Computed values

compound	symmetry	system	theory	remark	formation energy [eV per atom]
Si6C5Ge	P31m	-	DFT-r2SCAN	-	-0.06
AlB3Sb4	P-6m2	-	PET-OMat-S (machine-learned potential)	doubtful: it includes the strain energy of another functional's geometry	0.98
Nb2LiKO6	R3	-	DFT-r2SCAN	doubtful: it includes the strain energy of another functional's geometry	-2.78
ordered AlSe0.5S0.5	P-3m1	-	vdW-DF	doubtful: it includes the strain energy of another functional's geometry	-0.97
O3-ScNaO2	R-3m	-	DFT-PBEsol	-	-2.94
Ba2OTe	R-3m	-	SevenNet-0 (machine-learned potential)	-	-2.03
Ta2La2O9	C2/m	-	MACE-MPA-0 (machine-learned potential)	-	-3.06
Sn2PbMgO6	R3	-	DFT-PBE	-	-1.69
NiPdPtRu	Pmmm	-	DFT-PBEsol	-	0.13
NbTaV2O8	C222	-	DFT-PBE	-	-2.55
Ga3In2As3Sb2	R3m	-	PET-OMat-S (machine-learned potential)	-	-0.15
PtOS	P3m1	-	LAK	doubtful: it includes the strain energy of another functional's geometry	-0.53
cubic strontium magnesium molybdenum oxide	-	-	DFT-PBE	doubtful	-2.63
AlB5P6	Amm2	-	DFT (LDA)	-	0.14
Bi3Ni4Sb	P-3m1	P-3m1-type order, 25% pairs of dissimilar atoms	MACE-MPA-0 (machine-learned potential)	-	-0.09
Pb2F3Cl	R3m	-	SevenNet-0 (machine-learned potential)	-	-2.07
YMnGa	P4/nmm	-	PET-OMat-S (machine-learned potential)	-	-0.33
TaLi2SbO6	R3	-	DFT-PBEsol	-	-2.21
Pb3Si5C4	P3m1	-	PET-OMat-S (machine-learned potential)	-	0.73
ordered ReS1.25Se0.75	Cm	-	PET-OMAD-S (machine-learned potential)	doubtful: it includes the strain energy of another functional's geometry	-0.35
LuInO3	R32	-	MACE-MPA-0+D3(BJ) (machine-learned potential)	-	-2.84
CuSbOS	R3m	-	SevenNet-0 (machine-learned potential)	-	-0.50
TaLi7As4	C2/c	-	rSCAN	doubtful: it includes the strain energy of another functional's geometry	-0.82
PdPtTeSe3	Pc	-	rev-vdW-DF2	-	-0.23